Q: What does r2SCAN+rVV10 give for AgBa8Pd3 in No. 166?
A: The nearest neighbours (Ba–Pd) is 3.15 Å and the nearest neighbours (Ba–Ag) is 3.29 Å.

Task: estimate the DFT (r2SCAN) result for CsBr2F11 in I4/mcm.
Answer: electron density of states mass 5.8 m_e, effective density of conduction states at 300 K 3.5e+20 per cm³, distance to the next conduction band 0.03 eV, hole mass 14 m_e, hole density of states mass 13 m_e and effective density of valence states at 300 K 1.2e+21 per cm³

Task: estimate the r2SCAN+rVV10 result for CaCl2·2H2O in Pbcn.
Answer: mean electron mass 0.47 electron masses

Task: estimate the DFT (r2SCAN) result for Al3IrPd2Y3 in No. 189.
Answer: volume 19.7 Å³ per atom